Calculated properties

| formula | symmetry | system | theory | remark | result |
|---|---|---|---|---|---|
| β-Ga2O3 | C2/m | In on Ga's site next to S on O's site, charge +1, spin 1/2, on the O site with 3 Ga at a mean 1.91 Å and the Ga site with 6 O at a mean 2.00 Å, about C1 symmetry, nucleus: Ga with 4 O at 1.81 to 1.89 Å, 2.88 Å from the atom with the most spin | PBEsol on HSE06 geometries | this charge is never the stable one; the isotropic part lacks core polarization | ⁶⁹Ga isotropic hyperfine coupling -35.4 MHz; b(⁶⁹Ga) (axial hf term, A∥ = a + 2b) -0.83 MHz |
| one H$_2$ molecule on pristine freestanding 1L InSe | - | at the maximum of the minimum-energy path through the sheet | r2SCAN+rVV10 | - | guest-induced pore widening (mean lateral shift of the nearest atoms away from the guest) 0.09 Å |
| the reaction Ni(dmap)2* → Ni(dmap)* + dmap* on Al/Ni-terminated NiAl(110) precovered with 1.8 dmap per nm² | - | 1.64 nm² cell, dmap: 1-dimethylamino-2-propoxide | optB88-vdW//rev-vdW-DF2 | the same calculation in rev-vdW-DF2 missed its lab check on clean surfaces' barriers; the layer rearranges into a higher form than its reference, and a lower one may exist; the search may have missed a lower arrangement of the layer; any barrier to entering the layer is left out; DFT didn't follow the whole path | E$_a$,app (from the gas-phase reactant) -0.22 eV |
| A-La$_2$O$_3$ | - | N atom occupying an O lattice site (N$_{O}$), total magnetic moment 1 μB for q = 0 and 0 μB for q = -1 | HISS | such barriers missed their lab check, and real ones can be far lower | height of the crossing point above the initial-state minimum in the configuration coordinate diagram, electron capture at q = 0 1.01 eV; electron capture barrier from Marcus theory (initial charge state 0) 1.03 eV |
| Ga-site-doped InGaZnO$_4$ (R3m, La/(La + Ga) = 6.25 at.%, N_La = 7.7×10²⁰ cm⁻³) | - | periodically doped crystal, Ga and Zn segregated by layer, neutral dopants, cell held at the pristine r2SCAN size and shape, no spin-orbit interaction | LAK on r2SCAN geometries | not checked against measurements | number of free carriers per dopant atom in the host bands 0.00 |
| Ru | No. 194 | ordered alloy with Pt substituting for 1 of 16 Ru atoms, cell formula Ru$_{15}$Pt, SG P-6m2, charge 0, tensile axis [0001], other σ$_{ij}$ = 0 | r2SCAN | - | ε$_{trans}$ (⊥ load, ⊥ [2-1-10]) at ε$_{axial}$ = +1% -0.2 %; ε$_{trans}$ (⊥ load, ⊥ [2-1-10]) at ε$_{axial}$ = +2.5% -0.5 %; ε$_{trans}$ (⊥ load, ⊥ [2-1-10]) at ε$_{axial}$ = +5% -1.0 %; ε$_{trans}$ (⊥ load, ⊥ [2-1-10]) at ε$_{axial}$ = +7.5% -1.4 %; ε$_{trans}$ (⊥ load, ⊥ [2-1-10]) at ε$_{axial}$ = +8.8% -1.6 %; ε$_{trans}$ (⊥ load, ⊥ [2-1-10]) at ε$_{axial}$ = +10% -1.8 % |
| gas-phase dissociation Sb(tBu)Cl2⁺ → Sb(tBu)Cl + Cl⁺ | - | - | ωB97M-V//ωB97X-D3(BJ) | not checked against measurements | 0 K dissociation energy 8.04 eV |
| polar orthorhombic (Pca21) ZrO2 with Zn on 3.12% of the cation sites and W on 3.12% of the cation sites | - | stress-free, one quasi-random Zr30ZnWO64 cell, uniform polarization reversal with oxygen crossing the cation planes, through Pbcm | LDA | the same calculation in r2SCAN+rVV10 missed its lab check; real films switch at far lower fields | forward-switching intrinsic E$_c$, from the steepest gradient of the energy–polarization path 14.2 MV/cm; intrinsic E$_c$ from the steepest slope of the path (backward) 14.2 MV/cm |